DFT results

N in bcc W at the Σ = 3 symmetric tilt boundary, GB plane (111), rotation axis [1-10], most stable site, one solute atom per 0.70 nm² by r2SCAN => r_min(N–W) measured from the solute 2.14 angstrom, N solute charge from Bader analysis -1.59 e, nitrogen solute atomic volume from Voronoi analysis 10.8 Å^3
rutile cell of 8 TiO2 formula units in which 1 Al and 1 Sb occupy Ti sites, lowest arrangement found, stress-free, space group Imm2 by HSE06 on r2SCAN+rVV10 geometries (remark: not checked against measurements) => theoretical E_gap 3.49 eV
oxidation of the Ga–As bond in Ga(OH)2(H2O)-AsH2 (a cluster model of GaAs) by aqueous H2O2 in the presence of H3O⁺, 3 further explicit waters, etchant at 1 mol/L, its parts already together, multistep oxidation by ωB97M-V/SMD//B3LYP-D4 (remark: this method missed its lab check; in ωB97M-V/SMD it lies below a neighboring minimum, so is no barrier from that side; includes the metal's uptake of water; the metal may hold too few waters) => G(TS2, 2 H transfers) − G(separated reactants) at 25 °C -274.0 kJ mol⁻¹
appearance of Ru⁺ from gas-phase RuF under electron impact (co-products: F + 2 e⁻) by r2SCAN-D4//ωB97X-D3(BJ) (remark: not checked against measurements; an atom's spin-orbit lowering may be too small) => thermodynamic threshold (T = 0 K) 11.89 eV